formula, space group, method, result
CsH2SI, Pmma, r2SCAN+rVV10, "hole mass parallel to the c-axis 0.89 mₑ; m*_h,b 1.3 mₑ; a-axis hole mass m_h,a 15 mₑ"
FeAs4, C2221, r2SCAN meta-GGA, "a-axis hole mass m_h,a 0.91 mₑ; hole mass parallel to the c-axis 1.4 mₑ; m*_h,b 4.1 mₑ"
BaCuF6, P-1, r2SCAN meta-GGA, effective hole mass m_h parallel to [1−1−1] 3.1 mₑ; hole effective mass m_h* at 8° to the [110] axis 34 mₑ
La4Te3S4, C2/m, r2SCAN+rVV10, "hole effective mass m_h* at 4° to the [10−1] axis 0.51 mₑ; hole effective mass m_h* at 4° to the [101] axis 1.1 mₑ; m*_h,b 5.5 mₑ"